Simulation summary

r²SCAN predicts that GaSb [F-43m] (in tension along [211], other stresses relaxed) has a relative change in volume ΔV/V$_0$ under 1% tensile strain of 0.6 %, a relative change in volume ΔV/V$_0$ under 2.5% tensile strain of 1.4 %, a relative change in volume ΔV/V$_0$ under 5% tensile strain of 2.9 %, a relative change in volume ΔV/V$_0$ under 7.5% tensile strain of 4.4 %, a relative change in volume ΔV/V$_0$ under 10% tensile strain of 6.0 % and a relative change in volume ΔV/V$_0$ under 12.5% tensile strain of 7.5 %. G0W0@ωB97X-D3(BJ)//ωB97X-D3(BJ) predicts that gaseous RuCpCl(CO) (name: carbonylchloro(cyclopentadienyl)ruthenium) (remark: not checked against measurements) has an electron binding energy of occupied level 1, numbered downward from the highest with degenerate levels taken together of 8.3 eV, an electron binding energy of occupied level 2, numbered downward from the highest with degenerate levels taken together of 8.6 eV, an electron binding energy of occupied level 3, numbered downward from the highest with degenerate levels taken together of 8.8 eV, an electron binding energy of occupied level 4, numbered downward from the highest with degenerate levels taken together of 10.3 eV, an electron binding energy of occupied level 5, numbered downward from the highest with degenerate levels taken together of 10.4 eV and an electron binding energy of occupied level 6, numbered downward from the highest with degenerate levels taken together of 10.9 eV. RPBE gives a Si DB with three C nearest neighbours near the interface of SiO$_2$/4H-SiC, polar faces (0.8 Å into the 4H-SiC from interface 1, the Si face, (0001), of 4H-SiC against SiO2, total charge 0, reaction: Si-F → bare Si + F in a nearby bond) (remark: one path at one site in one model; the bonds that change differ from those named; not checked against measurements) a barrier for the forward reaction of 1.57 eV, an energy of the transition state relative to the final state of 0.27 eV and a reaction energy of 1.29 eV. r2SCAN + transition-state theory predicts that interstitial H in amorphous In-Ga-Zn oxide (In:Ga:Zn = 3:2:1) (174-atom sample no. 5) (remark: a learned potential made the glass; not checked against measurements) has an isotope ratio of diffusion coefficients D$_H$/D$_D$ at T = 100 °C of 3.5 and an isotope ratio of diffusion coefficients D$_H$/D$_D$ at T = 200 °C of 2.5. HSE06 ΔSCF on r2SCAN geometries gives the F–Zr complex ($\mathrm{F_{O}}$–$\mathrm{Zr_{Y}}$) in C-type yttrium(III) oxide (charge -2, on the Y site with 6 O at 2.25 to 2.33 Å, atom: Zr with 5 O at 2.09 to 2.86 Å, part of the defect) (remark: such values missed their lab check, which had only other elements; the ground state's spin is unsure) a Zr 3d core-level shift with respect to Zr_Y in the +1 charge state of -3.17 eV. r2SCAN+rVV10 predicts that the band of the bend of SiH bonded to three Si (6 modes per cell) at the reacting site before the step Si-H* + Hf(NEt2)4 → Si-Hf(NEt2)3* + HNEt2 on H-saturated Si(100)-2×1 (two H per dimer, one on each Si) (1.2 nm² cell) has an intensity-weighted harmonic frequency ΣI_iω_i/ΣI_i of 622 1/cm and a ν̃_harm with H replaced by ²H of 460 1/cm. binary-encounter-Bethe (BEB) theory on G0W0 levels//ωB97X-D3(BJ) gives gaseous Mo(CO)2(NH3) (name: amminedicarbonylmolybdenum) (remark: not checked against measurements; a ground state's spin is unsure) a total electron-impact ionization cross section at 8 eV of 0.995 Å², a total electron-impact ionization cross section at 10 eV of 2.48 Å², a total electron-impact ionization cross section at 12 eV of 3.73 Å², a total electron-impact ionization cross section at 15 eV of 5.80 Å², a total electron-impact ionization cross section at 20 eV of 9.39 Å² and a total electron-impact ionization cross section at 30 eV of 14.2 Å². G0W0@ωB97X-D3(BJ)//ωB97X-D3(BJ) predicts that gaseous RhCp(py) (name: (cyclopentadienyl)(pyridine)rhodium) (remark: not checked against measurements) has an electron binding energy of occupied level 1, numbered downward from the highest with degenerate levels taken together of 7.3 eV, an electron binding energy of occupied level 2, numbered downward from the highest with degenerate levels taken together of 8.6 eV, an electron binding energy of occupied level 3, numbered downward from the highest with degenerate levels taken together of 8.6 eV, an electron binding energy of occupied level 4, numbered downward from the highest with degenerate levels taken together of 8.6 eV, an electron binding energy of occupied level 5, numbered downward from the highest with degenerate levels taken together of 8.9 eV and an electron binding energy of occupied level 6, numbered downward from the highest with degenerate levels taken together of 9.8 eV. r2SCAN+rVV10 predicts that a Pca2_1 Hf$_{0.5}$Zr$_{0.5}$O$_2$ (010) slab in vacuum (6 cation layers) (polar axis c, Hf and Zr in alternate planes, with 2 × (O added as a peroxide) on each face per 27 Å² cell) (remark: not checked against measurements) has an out-of-plane cation–anion polar displacement magnitude δ$_⊥$ at the film center of 0.004 Å. PBEsol ΔSCF on r2SCAN+rVV10 geometries predicts that a Cl atom (bonded to Ga of the surface) of reacted SiCl4 (split into Cl3Si (on As) and Cl (on Ga)) on bare In0.5Ga0.5As(110) (coverage 0.69 per nm²) (remark: its lab check passed, but had no case like this; the alloy is an ordered stand-in; other products may be lower) has a binding energy E$_b$ of the chlorine 2p3/2 level with respect to the vacuum level of the surface without adsorbates (calibrated to one measured line) of 202.80 eV. r²SCAN gives Sc on Hf's site in HfO2 [Pca21] (net spin 1 μB at charge 0 and 0 μB at charge -1) (remark: the same atoms are lower as another defect) a mass-weighted displacement ΔQ between charge states 0 and -1 of 2.30 amu^½ Å and a ΔR$_{max}$ between charge states 0 and -1 of 0.12 Å. LC-ωPBE-D3(BJ)/SMD//B3LYP-D4 gives OH⁻-mediated Ta–O bond scission in the Ta$_2$O$_5$ model cluster TaO(OH)$_2$-OTaO(OH)$_2$ in water (no further explicit waters, etchant at 1 mol/L, hydrolysis) (remark: this method missed its lab check; rough, as its top isn't a saddle; the metal has fewer neighbors than in many solids, so may react far more easily than its film; the metal may hold too few waters; with so few waters the barrier may be far off; ωB97M-V's barriers on metals are below measured ones; forms with a further bridge, which can be much lower, were left out) a maximum Gibbs energy rise from the reactants or any minimum to a later transition state at 25 °C of 71.8 kJ/mol and a log10 k (Eyring, per bond, k in s⁻¹, 25 °C, 1 M etchant) of 0.2. PW6B95-D3(BJ)//ωB97X-D3(BJ) predicts that an intermediate of the gas-phase ligand exchange Nb(CH3O)5 + SiH3N(CH3)2 → Nb(N(CH3)2)(CH3O)4 + SiH3OCH3 (singlet, with both the old and the new bonds) (remark: not checked against measurements) has a ΔH_298 with respect to the isolated reactants of -59.3 kJ/mol. ωB97M-V/C-PCM//B3LYP-D4 gives the aqueous cleavage of the Ti-N bond of Ti(OOH)(OH)2-NHTi(OH)3 (a cluster model of titanium nitride in peroxide) by H2O2 (keeping its O-O bond) (3 further explicit waters, etchant at 1 mol/L, a path on which the metal first binds the new group) (remark: this method missed its lab check; includes the metal's uptake of water; the metal may hold too few waters; forms with a further bridge, which can be much lower, were left out) a Gibbs free energy of the reactant complex relative to the separated reactants at 25 °C of -3.1 kJ/mol, a G(TS1) − G(separated reactants) for Ti–O formation at 25 °C of 17.4 kJ/mol, a ΔG for forming the first intermediate, with the bond unbroken and a new non-water ligand on the metal, from the separate reactants at 25 °C of 2.9 kJ/mol, a G(INT2) − G(separated reactants) at 25 °C (bond intact, new non-aqua ligand on the metal) of -41.1 kJ/mol, a TS3 free energy referenced to the free reactants (H transfer, 25 °C) of -33.3 kJ/mol and a free energy of intermediate 3 with respect to the isolated reactants at 25 °C (bond not yet cleaved, metal bearing a new group other than water) of -68.3 kJ/mol. HSE06 on r2SCAN geometries predicts that an O atom (bonded to 3 In and 1 Zn; 3.06 Å from the defect) at an O vacancy (charge +2; the missing O was bonded to 2 In and 1 Ga; nearest metals In at 1.4 Å, In at 2.5 Å, Zn at 2.9 Å, Ga at 3.0 Å and Zn at 3.3 Å) in amorphous In-Ga-Zn oxide (In:Ga:Zn = 5:1:3) (remark: such values missed their lab check; a learned potential made the glass; includes a lasting rearrangement of the glass) has a C_Q(¹⁷O) of 1.66 MHz. r²SCAN gives interstitial H near the orthorhombic HfO$_2$(100)/amorphous Al$_2$O$_3$ interface (3.5 Å into the amorphous Al2O3 from interface 1, bonded to 1 O at charge +1, bonded to 2 Al at charge -1) (remark: one site in one model; a metastable level in HSE06; its depth differs with its charge; the same calculation in HSE06 missed its lab check) a CTL (+1/0) relative to the o-HfO$_2$ VBM of 4.76 eV. r²SCAN predicts that O migration by the interstitial mechanism in ZnTe [F-43m] (path: the lowest for long-range travel, charge -2) (remark: not checked against measurements) has an activation barrier for hopping of 1.86 eV, a migration volume ΔV$_m$ = ∂E$_m$/∂P of -13.2 Å³, a dE_m/dε for in-plane biaxial strain, (001) plane (ε > 0 in tension, min. over orientations) of 25 meV/%, a rate of change of the diffusion barrier with equibiaxial tensile strain in the (001) plane, highest value over orientations of 62 meV/%, a lowest (signed) strain coefficient of the migration energy among orientations, under uniaxial tension along [110] of -45 meV/% and a maximum strain derivative of the migration barrier over orientations, uniaxial stress along [110] (tensile strain positive) of 70 meV/%. rev-vdW-DF2 predicts that Ir substituting for one Al atom at a depth of 5.8 Å in Al-terminated RuAl(100) (remark: this method missed its lab check on pure metals) has an E$_{sub}$ (Ir replacing Al, solid Ir and Al as references) of 2.18 eV. LDA on PBEsol geometries predicts that Ir randomly substituted for Rh in Rh (metallic rhodium) [Fm-3m, cubic] (5.8 per 100 lattice sites) has a DOS at E$_F$ of 1.2 states/(eV atom). HSE predicts that the In–Be complex ($\mathrm{In_{Ga}}$–$\mathrm{Be_{i}}$) in hexagonal gallium mononitride (in its lowest form at each charge) (remark: not checked against measurements) has a defect relaxation volume in charge state +2 at E$_F$ = E$_{VBM}$ of 14.1 Å³, a relaxation volume in charge state +2 with the Fermi level at the conduction band minimum of 26.3 Å³, a strain derivative of the defect formation energy, dE_f/dε, for biaxial tension in the (001) plane, q = +2, E$_F$ at the VBM of -266 meV/%, a dE_f/dε for uniaxial stress ∥ [100] (ε > 0 in tension, q = +2, E$_F$ = E$_{VBM}$, min. over orientations) of -95 meV/% and an upper limit over orientations of the formation energy vs. tensile strain slope, uniaxial stress along [100], charge +2, Fermi energy at the valence band edge of -80 meV/%. LAK ΔSCF on r2SCAN geometries predicts that an O atom (neighbours In at 2.12 Å (which has 5 O), In at 2.15 Å (6 O), In at 2.21 Å (3 O); 3.06 Å from the defect) at an O vacancy with one H 2.1 Å away (charge -1; as H on metal; the missing O was bonded to 2 In and 2 Zn; the metals nearest to the vacant site are In at 1.4 Å, Zn at 2.2 Å, Zn at 2.6 Å, Zn at 2.7 Å and In at 2.7 Å) in amorphous In-Ga-Zn-O (In:Ga:Zn = 5:1:6) (remark: not checked against measurements; a learned potential made the glass; the structure isn't a minimum in HSE06; it may ionize in a larger cell; metals trap two of the electrons, and in HSE06 such forms are almost never as stable as charge +1; without the cell's charged background, about 0.2 eV higher per unit of positive charge) has an O 1s XPS binding energy shift vs. the mean over O atoms in the defect-free film of -0.68 eV. HSE06 ΔSCF gives an O atom (bonded to 1 Ga at 1.89 Å, 1 W at 1.90 Å and 1 In at 2.22 Å; bonded to the added W; 6.3 Å into the amorphous InGaZnO4 from the other interface) at W on Ga's site with added H (charge +3; spin moment 1 μB; 6.8 Å into the amorphous InGaZnO4 from the interface) in a stack of amorphous SiO$_2$/amorphous InGaZnO$_4$ heterostructure (remark: atoms' shifts narrowly missed their lab check; one small model of the interface; the mean of any spin-split line; includes a wider rearrangement of the stack; an unsure alignment) an O 1s binding energy shift with respect to the same atom without the defect of 1.32 eV. r²SCAN gives a Zn atom (bonded to 4 O; 3.99 Å from the defect) at an O vacancy with one H 3.7 Å away (charge -1; as H on metal; the missing O was bonded to 3 In; the metals nearest to the vacant site are In at 1.9 Å, In at 2.0 Å, In at 2.4 Å, In at 2.7 Å and Zn at 4.0 Å) in amorphous indium zinc oxide with an atomic In:Zn ratio of 5:1 (remark: not checked against measurements; a learned potential made the glass; the structure isn't a minimum in HSE06; it may ionize in a larger cell; metals trap two of the electrons, and in HSE06 such forms are almost never as stable as charge +1; without the cell's charged background, about 0.2 eV higher per unit of positive charge; with the core hole its sign may differ) an initial-state Zn 1s binding energy relative to the average for zinc in the defect-free film of 0.30 eV and an initial-state contribution to the Zn 1s binding energy shift, referenced to the same atom with no defect present of 0.04 eV. HSE06 on r2SCAN geometries predicts that an excess Ni atom in non-crystalline Y$_2$Si$_2$O$_7$ (charge -1, Fermi level at mid-gap, mean over cells' lowest sites) (remark: not checked against measurements; a learned potential made the glass) has an E$_{sol}$ (ref. free Ni atom) of -0.53 eV. HSE predicts that Li on Al's site in wurtzite AlN [P63mc] (charge +1, spin 3/2, about C3v symmetry, nucleus: N with 3 Al at 1.89 to 1.92 Å and 1 Li at 2.09 Å, with the most spin, mean of 3 alike) has a N$_p$↑ − N$_p$↓ in the atom's PAW sphere of 0.479 electrons. r²SCAN gives Pd on Mg's site in MgO [Fm-3m] (net spin 2 μB at charge 0 and 1 μB at charge -1) (remark: this method missed its lab check) a (0/−1) level relative to the valence band maximum of 3.68 eV and a (0/−1) level's depth below the conduction band minimum of 2.01 eV. HISS gives near-interface O interstitial in HfO$_2$/Si(001) (0.5 Å into the amorphous HfO2 from interface 1, the upper (001) face of Si against HfO2, bonded to 1 Hf + 2 Si at charge 0, bonded to 1 Hf + 1 Si at charge -2) (remark: one site in one model; one charge is only metastable; includes a wider rearrangement of the stack; its rebonding leaves an atom further out short of a bond; not converged with the cell's size; the same calculation in HSE06 missed its lab check) a Fermi energy relative to the Si VBM at which charge states -1 and -2 are equally stable of -0.44 eV. r²SCAN gives an O atom (bonded to 1 In, 1 Ga and 1 Zn at 1.88 to 2.04 Å) in amorphous In-Ga-Zn-O (In:Ga:Zn = 1:4:1) (defect-free, quenched sample 7) (remark: such values missed their lab check; a learned potential made the glass) a C_Q(¹⁷O) of 4.29 MHz and an asymmetry parameter η of the electric field gradient tensor of 0.30. r2SCAN+rVV10 gives the band of the antisymmetric Ti-Cl stretch of Cl bonded to Ru and Ti (one mode per cell) at the reacting site before the step TiCl3* → TiCl2* + Cl* (earlier: TiCl4 dissociates at its bond to Cl) on Ru(0001) with no preadsorbed species (1.0 nm² cell) (remark: not checked against measurements) an infrared intensity per cell for polarization perpendicular to the surface of 0.5 km/mol. GGA-PBEsol predicts that the band of the rock of CH3 bonded to Hf (mixed with the motion of the slab's own bonds; 3 modes per cell) at the reacting site after the step O-H* + Hf(MeCp)2Me(OMe) → O-Hf(MeCp)Me(OMe)* + MeCpH on (101) surface of α-cristobalite SiO$_2$ with 4.9 Q³ silanols/nm² (1.6 nm² cell) (remark: not checked against measurements; the product may have lower forms; less sure, as it couples to atoms that were held) has an infrared intensity per cell for polarization perpendicular to the surface of 8.1 km/mol. PBEsol on r2SCAN+rVV10 geometries gives a Pca2_1 HfO$_2$ (010) slab in vacuum (6 cation layers) (polar axis c, 2×1 cell, bare, doped with 1 Ti for Hf per 53 Å² cell, dopants in the second cation layer at the face with the higher vacuum level before doping) (remark: the same calculation in r2SCAN+rVV10 missed its lab check) a segregation energy relative to the slab center (negative = favorable) of -0.406 eV per Ti. LAK on r2SCAN geometries gives an O atom (bonded to 3 In; 3.48 Å from the defect) at an O vacancy holding one H (charge -1; as H on metal; the missing O was bonded to 1 In, 1 Ga and 1 Zn; nearest metals Ga at 1.5 Å, Zn at 1.9 Å, In at 2.0 Å, Zn at 3.4 Å and Zn at 3.7 Å) in amorphous In-Ga-Zn-O (In:Ga:Zn = 2:1:2) (remark: such values missed their lab check; a learned potential made the glass; it may ionize in a larger cell; metals trap two of the electrons, and in HSE06 such forms are almost never as stable as charge +1) a C_Q(¹⁷O) of 3.43 MHz.